| compound | space group | system | functional | result |
|---|---|---|---|---|
| L12 Ni3Ge | - | (110) surface, top layer a half-occupied layer of Ni, then NiGe | r²SCAN | outer atoms move out from slab middle (Ni) -0.21 Å |
| CdIn2SiAs4 | No. 121 | (102) surface, top layer As, then CdIn2SiAs2 | r2SCAN+rVV10 | outer atoms move out from slab middle (As) 0.30 Å |
| mawbyite (PbFe2(AsO4)2(OH)2) | - | (20-1) surface, top layer O, then O, As, H and O | r2SCAN+U | outer atoms move out from slab middle (O) -1.96 Å |
| BiAlIrO6 | No. 163 | (10-12) surface, top layer 2 O, then 2 O and AlIr | r²SCAN | outer atoms move out from slab middle (O) -0.12 Å |
| SrErCuS3 | No. 63 | (011) surface, top layer Cu, then S | r²SCAN | outer atoms move out from slab middle (Cu) -0.28 Å |
| YAu2Si2 | No. 139 | (101) surface, top layer a half-occupied layer of Y, then Au | r²SCAN | outer atoms move out from slab middle (Y) -0.41 Å |
| Pt5Al3 | No. 55 | (100) surface, top layer Pt, then Al | r²SCAN | outer atoms move out from slab middle (Pt) -0.36 Å |
| Cu2PSe4 | No. 121 | (101) surface, top layer Se, then Cu | r²SCAN | outer atoms move out from slab middle (Se) 0.09 Å |
| ErIrSn | No. 189 | (10-10) surface, top layer Er, then Ir | r²SCAN | outer atoms move out from slab middle (Er) -0.20 Å |
| rock salt gallium telluride | - | (100) surface, top layer GaTe, then GaTe | r²SCAN | outer atoms move out from slab middle (Ga) -0.02 Å; outer atoms move out from slab middle (Te) 0.35 Å |
| monoclinic Sr2CdWO6 | - | (010) surface, top layer O, then O | r²SCAN | outer atoms move out from slab middle (O) -0.17 Å |
| K2LiAlH6 | No. 166 | (01-12) surface, top layer K, then H | r²SCAN | outer atoms move out from slab middle (K) -0.20 Å |
| VOs | No. 221 | (110) surface, top layer VOs, then VOs | r²SCAN | outer atoms move out from slab middle (V) 0.08 Å; outer atoms move out from slab middle (Os) -0.17 Å |
| CuAuSn | No. 139 | (101) surface, top layer a half-occupied layer of Cu, then Au | r²SCAN | outer atoms move out from slab middle (Cu) -0.59 Å |
| Nd3Si2S8Br | No. 15 | (001) surface, top layer Si, then S | r²SCAN | outer atoms move out from slab middle (Si) -0.33 Å |
| RbY(SeO3)Cl2 | No. 2 | (010) surface, top layer O, then Cl | r²SCAN | outer atoms move out from slab middle (O) 0.04 Å |
| RbCuUS3 | Cmcm | (100) surface, ending in RbCuUS3 over RbCuUS3 | r²SCAN | outer atoms move out from slab middle (U) -0.24 Å; outer atoms move out from slab middle (Rb) 0.06 Å; outer atoms move out from slab middle (Cu) -0.59 Å |
| fluorite-type PtGa2 | - | (100) surface, top layer a half-occupied layer of Pt, then 2 Ga | r²SCAN | outer atoms move out from slab middle (Pt) -0.39 Å |
| Zr6SiSb2 | No. 189 | (10-10) surface, top layer Zr, then Sb | r²SCAN | outer atoms move out from slab middle (Zr) -0.28 Å |
| Ti3NbO8 | No. 10 | (10-2) surface, top layer O, then O and Ti3NbO4 | r2SCAN+U | outer atoms move out from slab middle (O) -0.01 Å |
| Na3La9O3(BO3)8 | No. 189 | (10-12) surface, top layer O (out of O2B), then a half-occupied layer of O, LaO, OB (out of O2B) and NaLaO4B2 | r²SCAN | outer atoms move out from slab middle (O) -0.50 Å |
| CrO (chromium(II) oxide) | No. 66 | (111) surface, top layer O, then 2 Cr | r2SCAN+U | outer atoms move out from slab middle (O) -0.09 Å |
| Rh2IrGa3 | P4/mmm | (103) surface, ending in Rh2IrGa3 over Rh2IrGa3 | r²SCAN | outer atoms move out from slab middle (Ga) 0.17 Å; outer atoms move out from slab middle (Rh) -0.11 Å; outer atoms move out from slab middle (Ir) -0.14 Å |
| CaPb3 | No. 221 | (111) surface, top layer CaPb3, then CaPb3 | r²SCAN | outer atoms move out from slab middle (Ca) -0.13 Å; outer atoms move out from slab middle (Pb) -0.02 Å |